crystal & symmetry & case & functional & remark & result \\
\hline
HfCo6Ge3Si3 & P-6m2 & pressure: 6 GPa & r2SCAN & - & density of states within about 0.4 eV of the Fermi level 0.513 states/eV per atom \\
Td-tungsten(IV) telluride & - & +2% strain along the [010] axis, no transverse cell relaxation & PBE+D3(BJ) & - & density of states within about 0.4 eV of the Fermi level 0.315 states/eV per atom; energy relative to the unstrained cell 5.142 meV/atom; uniaxial stress, positive in tension 3.260 GPa \\
Ta4Co6RhCu & Cm & - & r2SCAN & - & density of states within about 0.4 eV of the Fermi level 1.070 states/eV per atom; spin polarisation near the Fermi level -9.32 %; largest spin moment on one atom 1.643 μB \\
Ru2Rh3CoAl6 & Pmmm & - & r2SCAN & - & density of states within about 0.4 eV of the Fermi level 0.272 states/eV per atom \\
NbZrCrN3 & I4mm & +1% biaxial strain in the (001) plane & PBE & - & density of states within about 0.4 eV of the Fermi level 0.408 states/eV per atom; energy relative to the unstrained cell 3.456 meV/atom; mean in-plane stress, positive in tension 5.092 GPa \\
ScNi6AsP3 & P-6m2 & +2.4% strain along the [0001] axis, no transverse cell relaxation & PBEsol & - & density of states within about 0.4 eV of the Fermi level 0.580 states/eV per atom \\
ordered Hf0.5Ti0.5VO4 & C222 & -1% biaxial strain parallel to (010) & PBE & - & density of states within about 0.4 eV of the Fermi level 0.414 states/eV per atom; spin polarisation near the Fermi level 94.58 %; largest spin moment on one atom 0.987 μB \\
ZrTa7C8 & I4/mmm & - & PBE & doubtful & density of states within about 0.4 eV of the Fermi level 0.293 states/eV per atom \\